1. amorphous Si2N2O with 1.7 NH2, 3.4 OH and 3.4 NH per nm², etch step (*NH)2(*O)SiF + HF(g) → (*NH)2SiF2 + *OH (HF breaking the Si-O back bond, with a neighbouring group of the surface as the proton's relay), at the Si that starts bonded to F at 1.59, O at 1.64, N at 1.69 and N at 1.71 Å, whose 1.64 Å bond breaks, 1.18 nm² cell: r²SCAN+rVV10 (remark: not checked against measurements; its edge-sharing tetrahedra may be unusually reactive; one patch of a glass that a learned potential made; one site of one small amorphous model; the surface is metastable, as it has a lower form) ΔE (separated reactants → product) -0.76 eV
2. reaction HfH(cyclo[CCHCHCHCH])Cp(NH)Cl* → HfHCp(NH)Cl* + cyclo[CCHCHCHCH]* on Hf/N-terminated HfN(100): RPBE//rev-vdW-DF2 (remark: this method puts whole depositions too far uphill) reaction energy for separately adsorbed reactants and products 0.57 eV
3. the reaction SiH3OC(CF3)(CHC(CF3)(O))* → hfac* + SiH3* on Ir(111), hfac: hexafluoroacetylacetonate: rev-vdW-DF2 (remark: not checked against measurements) reaction energy for separately adsorbed reactants and products -1.88 eV
4. InF3(01-12), ligand transfer F* + BCl3 → Cl* + BFCl2, which hands Cl to a top In atom (originally bonded to 6 F; already with 2 Cl in place of as many F), 1.17 nm² cell: r²SCAN+rVV10 (remark: not checked against measurements; other bonds change too; the product has a lower form) ΔE_r from isolated reactants to desorbed products 0.05 eV, desorption energy of the product molecule 1.31 eV